First-principles data

LaYMn2O6 in P-3m1 / hybrid DFT (HSE06) / magnetization M: 0.80 μB per atom
MgMnOS in Cm, uniaxially strained by +3.6% along [100] / DFT-PBEsol / magnetization M: 0.00 μB per atom
Cr2W3N5 in P-6m2 / DFT (LDA) (remark: doubtful) / magnetization M: 0.00 μB per atom
Cr4CN3 in Pmmm / DFT-PBE / magnetization M: 0.85 μB per atom